Task: estimate the DFT-PBEsol result for Nb<sub>4</sub>MoGe<sub>3</sub> (101) [I4/mcm] (4.5 Å thick film).
Answer: γ<sub>surf</sub> 2.03 J/m^2